Simulation summary

formula  space group  method  V/N [Å3/atom]
orthorhombic SnNbMo2S8  Amm2  HSE06+D3(BJ)  18.4